Simulation summary

atomic N adsorbed on Mo(110) precovered with 1.1 PhMe per nm², 1.75 nm² cell by rev-vdW-DF2 -> shortest adsorbate-to-substrate N–Mo bond distance 1.96 angstrom